DFT results

With ωB97X-D3(BJ), we obtain for the Ti(CH3)Cl3···SiH3N(CH3)2 reactant complex on the gas-phase ligand-exchange pathway to Ti(N(CH3)2)(CH3)Cl2 + SiH3Cl (spin multiplicity 1) a length of the Ti–Cl bond that is cleaved in the reaction of 2.22 Å, a Mayer bond order of the reaction's scissile Ti–Cl bond of 1.05, a length of the Si–N bond that is cleaved in the reaction of 1.78 Å, a Mayer bond order of the reaction's scissile Si–N bond of 0.88, a r(Ti–N) for the bond made in the reaction of 2.45 Å and a Ti–N Mayer BO (bond made in the reaction) of 0.24.
Calculations on the transition state of the gas-phase abstraction Ti(N(CH3)2)2Cl2 + H → Ti(N(CH3)2)2Cl + HCl (on the S = 1/2 spin surface) with ωB97X-D3(BJ) yield a r(Ti–Cl) for the bond being broken of 2.27 Å, a MBO(Ti–Cl) for the breaking bond of 0.86, a length of the forming H–Cl bond of 1.60 Å and a forming-bond H-Cl Mayer BO of 0.41.
With ωB97X-D3(BJ), we obtain for the reactant complex of the gas-phase ligand exchange Ti(N(CH3)2)2Cl2 + Zn(C2H5)2 → Ti(N(CH3)2)2(C2H5)Cl + Zn(C2H5)Cl (spin multiplicity 1) a length of the Ti–Cl bond that is cleaved in the reaction of 2.24 Å, a Mayer bond order of the reaction's scissile Ti–Cl bond of 1.02, a length of the Zn–C bond that is cleaved in the reaction of 1.98 Å, a Mayer bond order of the reaction's scissile Zn–C bond of 0.97, a r(Ti–C) for the bond made in the reaction of 3.69 Å and a Ti–C Mayer BO (bond made in the reaction) of 0.03.
With ωB97X-D3(BJ), we obtain for the gas-phase ligand-exchange reaction Ti(CH3)Cl3 + AlI3 → Ti(CH3)Cl2I + AlClI2 an internuclear separation of the reacting Ti–Cl bond in the first reactant of 2.17 Å, a first-reactant Mayer bond order for the Ti–Cl bond that undergoes reaction of 1.15, a Hirshfeld charge of Ti in the first reactant of 0.45 e, a second reactant's reacting Al–I bond length of 2.43 Å, an Al–I Mayer bond order in the second reactant (reacting bond) of 1.29 and an aluminum partial charge in reactant 2 (Hirshfeld scheme) of 0.35 e.